Task: estimate the SevenNet-0 (machine-learned potential) result for Cu$_5$Ge (space group No. 155).
Answer: lowest optical phonon at the zone centre (negative if imaginary) 78.45 cm⁻¹

Task: estimate the r2SCAN+rVV10 result for MoVTe4 (space group P-6m2) (-3% uniaxial strain along [1-100]).
Answer: lowest optical phonon at the zone centre (negative if imaginary) 22.15 cm⁻¹

Q: What does HISS give for ramsdellite TiO2 (space group Pnma) (at 10 GPa)?
A: The lowest optical phonon at the zone centre (negative if imaginary) is 95.70 cm⁻¹.

Q: What does GGA-PBEsol give for W$_2$AuPd$_3$ (space group No. 25) (uniaxial strain ε = +1.6% along [001])?
A: The lowest optical phonon at the zone centre (negative if imaginary) is 73.17 cm⁻¹.

Task: estimate the vdW-DF-cx result for CaCdSe$_2$ (space group No. 123).
Answer: lowest optical phonon at the zone centre (negative if imaginary) 27.69 cm⁻¹

Q: What does HSE give for Pt$_3$Cu$_2$Ge (space group No. 65)?
A: The lowest optical phonon at the zone centre (negative if imaginary) is 49.19 cm⁻¹.

Task: estimate the r²SCAN result for Mg$_5$CdO$_6$ (space group No. 10).
Answer: lowest optical phonon at the zone centre (negative if imaginary) 138.7 cm⁻¹, mean lattice thermal conductivity at 300 K 9.555 W/(m K) and mean lattice thermal conductivity at 300 K with a single isotope of each element 9.862 W/(m K)

Task: estimate the GGA-PBEsol result for ZrNbSi2As2 (space group P4mm).
Answer: lowest optical phonon at the zone centre (negative if imaginary) 110.1 cm⁻¹, resistivity from phonons at 300 K (in the basal plane) 15.44 μΩ cm, resistivity from phonons at 300 K (along c) 66.44 μΩ cm, electron-phonon coupling constant λ 0.244 and electrons' mean free path at 300 K 11.83 nm

Task: estimate the r²SCAN result for ordered Rb$_{0.5}$K$_{2.5}$P (space group No. 156) (-1.5% biaxial strain parallel to (0001)).
Answer: lowest optical phonon at the zone centre (negative if imaginary) 53.25 cm⁻¹

Task: estimate the r²SCAN result for ordered AgInS$_{0.5}$Te$_{1.5}$ (space group No. 5) (1.5 GPa).
Answer: lowest optical phonon at the zone centre (negative if imaginary) 22.40 cm⁻¹

Q: What does MACE-MPA-0 (machine-learned potential) give for La$_3$CuGe$_3$ (space group No. 44) (-2% biaxial strain parallel to (001))?
A: The lowest optical phonon at the zone centre (negative if imaginary) is 45.30 cm⁻¹.

Q: What does r²SCAN give for ordered Mg$_2$Sn$_{0.5}$Ge$_{0.5}$O$_4$ (space group No. 156)?
A: The lowest optical phonon at the zone centre (negative if imaginary) is 89.87 cm⁻¹, the mean electronic relative permittivity is 3.170, the long-wavelength refractive index (mean over directions) is 1.780 and the birefringence (extraordinary less ordinary index) is 0.081.

Q: What does GGA-PBEsol give for AgRh$_2$Si (space group No. 123)?
A: The lowest optical phonon at the zone centre (negative if imaginary) is 99.66 cm⁻¹, the resistivity from phonons at 300 K (in the basal plane) is 7.303 μΩ cm, the resistivity from phonons at 300 K (along c) is 12.80 μΩ cm, the electron-phonon coupling constant λ is 0.237 and the electrons' mean free path at 300 K is 15.55 nm.

Q: What does r²SCAN give for Zr$_6$MnIn$_2$ (space group No. 189)?
A: The lowest optical phonon at the zone centre (negative if imaginary) is 49.62 cm⁻¹.

Task: estimate the PET-OMAD-S (machine-learned potential) result for Na$_2$PbBr$_4$ (space group No. 65).
Answer: lowest optical phonon at the zone centre (negative if imaginary) 29.02 cm⁻¹

Task: estimate the PET-OMat-S (machine-learned potential) result for Sr$_4$AsSbBr$_2$ (space group No. 10).
Answer: lowest optical phonon at the zone centre (negative if imaginary) 35.90 cm⁻¹

Task: estimate the r²SCAN result for SrVO$_2$ (space group No. 166) (remark: not the ground state).
Answer: lowest optical phonon at the zone centre (negative if imaginary) 159.8 cm⁻¹

Q: What does MACE-MPA-0 (machine-learned potential) give for In4Au4BiSb3 (space group P-43m) (on the lattice of In4Ni4BiSb3)?
A: The lowest optical phonon at the zone centre (negative if imaginary) is 24.08 cm⁻¹.

Task: estimate the r²SCAN result for Hf$_2$ZrTi$_3$N$_6$ (space group No. 12) (uniaxial strain ε = +0.8% along [100]).
Answer: lowest optical phonon at the zone centre (negative if imaginary) 71.59 cm⁻¹

Task: estimate the HSE result for ZrNbMoRu (space group No. 216).
Answer: lowest optical phonon at the zone centre (negative if imaginary) 188.8 cm⁻¹

Task: estimate the rVV10 result for Zr2SSeTe2 (space group P3m1) (-0.5% uniaxial strain along [11-20]).
Answer: lowest optical phonon at the zone centre (negative if imaginary) 23.84 cm⁻¹

Q: What does r²SCAN give for Ca2MgRu2 (space group Immm)?
A: The lowest optical phonon at the zone centre (negative if imaginary) is 88.87 cm⁻¹.

Task: estimate the GGA-PBEsol result for Ca$_3$SeC$_3$ (space group No. 187) (uniaxial strain ε = -2.25% along [0001]).
Answer: lowest optical phonon at the zone centre (negative if imaginary) 79.62 cm⁻¹

Task: estimate the PET-MAD-S 1.6 (machine-learned potential) result for trigonal LuLi₃As₂ (space group P3̄m1).
Answer: lowest optical phonon at the zone centre (negative if imaginary) 115.4 cm⁻¹

Task: estimate the HSE06+D3 result for Li2TeIBr5 (space group Cm) (-2% uniaxial strain along [100]).
Answer: lowest optical phonon at the zone centre (negative if imaginary) 54.18 cm⁻¹

Q: What does r²SCAN give for CaScLi$_2$Ga$_2$ (space group No. 164) (+1.5% biaxial strain parallel to (0001))?
A: The lowest optical phonon at the zone centre (negative if imaginary) is 84.62 cm⁻¹.

Measurements on SrAl2O4 (P21) find a refractive index of 1.649 (at 589 nm, least principal value).
Q: What does GGA-PBEsol give for SrAl$_2$O$_4$ (space group No. 5)?
A: The lowest optical phonon at the zone centre (negative if imaginary) is 65.59 cm⁻¹, the mean electronic relative permittivity is 2.960 and the long-wavelength refractive index (mean over directions) is 1.720.

Q: What does GGA-PBEsol give for YNbO$_4$ (space group No. 13) (2.5 GPa)?
A: The lowest optical phonon at the zone centre (negative if imaginary) is 146.7 cm⁻¹, the mean electronic relative permittivity is 5.008 and the long-wavelength refractive index (mean over directions) is 2.238.

Q: What does r²SCAN give for In2GaAlP3Sb (space group Cm)?
A: The lowest optical phonon at the zone centre (negative if imaginary) is 61.95 cm⁻¹.

Task: estimate the SevenNet-0 (machine-learned potential) result for WRu$_4$Al$_3$ (space group No. 47).
Answer: lowest optical phonon at the zone centre (negative if imaginary) 57.29 cm⁻¹

Task: estimate the r²SCAN result for Hf$_3$Rh$_6$Zn$_2$Ga (space group No. 71).
Answer: lowest optical phonon at the zone centre (negative if imaginary) 88.70 cm⁻¹

Task: estimate the DFT-LDA result for Ba$_2$AlTaO$_6$ (space group No. 225).
Answer: lowest optical phonon at the zone centre (negative if imaginary) 140.6 cm⁻¹, mean electronic relative permittivity 4.698, long-wavelength refractive index (mean over directions) 2.168 and birefringence (extraordinary less ordinary index) 0.000